DFT results

Formula, Symmetry, Case, Method, Remark, Result
As1 Ga3 In1 P3, "R3m, no. 160", -, PET-OMat-S (machine-learned potential), -, volume per atom 22.9 Å³/atom
Ta2Si3C5, P3m1, -, SCAN, doubtful: it includes the strain energy of another functional's geometry, E_form -0.02 eV/atom
C2 Ge7 Sn1, "I-4m2, no. 119", -1% biaxial strain in the (100) plane, LDA, -, strain energy per atom 0.553 meV per atom; average of the two in-plane principal stresses (tension taken as positive) -0.557 GPa
Al2 Ni1 Pt1, "Fm-3m, no. 225", -, HSE12s, -, lowest Γ-point phonon frequency excluding acoustic modes (imaginary reported as negative) 115.9 1/cm